Simulation summary

r²SCAN molecular dynamics gives one impact of a neutral 25 eV He atom on silicon (100) (clean p(2×2) buckled-dimer starting surface, added fluorine coverage 13.5 nm⁻²) (incident along the normal, on a line that passes 0.72 Å from F 1.0 Å above the top and 1.81 Å from Si 0.2 Å below the top, slab at 0 K) (remark: one trajectory, not a mean) a final kinetic energy of the remaining atoms after 271 fs of 7.85 eV, an end-of-run PE gain (after 271 fs) of 6.62 eV and an energy extracted by the damping forces emulating the rest of the solid over the whole 271 fs run of 3.90 eV.
r²SCAN molecular dynamics predicts that one impact of a neutral 25 eV Ar atom on (0001)-oriented beta-Si3N4 with 6.0 NH2 plus 6.0 NH per nm² of surface (incident along the normal, on a line that passes 1.55 Å from H 0.1 Å above the top and 0.40 Å from H 0.8 Å below the top, slab at 0 K) (remark: one trajectory, not a mean) has a final kinetic energy of the remaining atoms after 256 fs of 4.69 eV, an end-of-run PE gain (after 256 fs) of 5.06 eV and an energy extracted by the damping forces emulating the rest of the solid over the whole 256 fs run of 10.93 eV.
r²SCAN molecular dynamics predicts that one impact of a neutral 25 eV Xe atom on amorphous SiO2 with 4.1 nm⁻² Si-CH3 (incident along the normal, on a line that passes 0.98 Å from H 1.2 Å above the top and 1.54 Å from H 1.4 Å above the top, slab at 0 K) (remark: the total energy wasn't well conserved; one trajectory, not a mean; a learned potential made the glass) has a final kinetic energy of the remaining atoms after 896 fs of 3.56 eV, an end-of-run PE gain (after 896 fs) of 3.34 eV and an energy extracted by the damping forces emulating the rest of the solid over the whole 896 fs run of 20.64 eV.